Calculated properties

Hf4C3N (No. 166), +2.4% biaxial strain in the (11-20) plane, other dimensions held by PET-OMat-S (machine-learned potential) -> energy relative to the unstrained structure 24.84 meV atom⁻¹, mean biaxial stress (tension positive) 12.70 GPa
NiCu4 (No. 166), +1.2% shear strain between [1-100] and [0001] by EAM (force field) -> energy relative to the unstrained structure 0.247 meV atom⁻¹, stress in shear 0.564 GPa
CoCuIn (No. 156), -1% biaxial strain in the (0001) plane by MACE-MPA-0 (machine-learned potential) -> energy relative to the unstrained structure 2.442 meV atom⁻¹, mean biaxial stress (tension positive) -2.763 GPa
3R-MoS2, +0.75% biaxial strain in the (0001) plane by MACE-MPA-0+D3(BJ) (machine-learned potential) -> energy relative to the unstrained structure 2.306 meV atom⁻¹, mean biaxial stress (tension positive) 2.762 GPa